DFT results

hexagonal lanthanum(III) oxide in No. 164, Sn at the La position (Sn_{La}), charge -2, spin 1/2, about C1 symmetry, nucleus: La with 7 O at 2.34 to 3.05 Å, 3.67 Å from the atom with the most spin by DD-PBE0 on HSE06 geometries (remark: this charge is never the stable one; the isotropic part lacks core polarization) → isotropic ¹³⁹La hyperfine coupling a 23.8 MHz, axial ¹³⁹La hyperfine coupling b (A∥ = a + 2b) 4.78 MHz